Simulation summary

According to EAM (force field), Ag2CuAl4 [Imm2] has a shear modulus (Hill average) of 34.18 GPa, a Young's modulus (Hill average) of 92.95 GPa, a Poisson's ratio (Hill average) of 0.360, a longitudinal speed of sound in a polycrystal of 5.231 km/s, a transverse speed of sound in a polycrystal of 2.448 km/s and an elastic Debye temperature of 324.9 K. At the PBEsol level, AuAsO$_{3}$ [C2/m] shows a shear modulus (Hill average) of 40.82 GPa, a Young's modulus (Hill average) of 109.0 GPa, a Poisson's ratio (Hill average) of 0.335, a longitudinal speed of sound in a polycrystal of 4.467 km/s, a transverse speed of sound in a polycrystal of 2.224 km/s and an elastic Debye temperature of 317.0 K.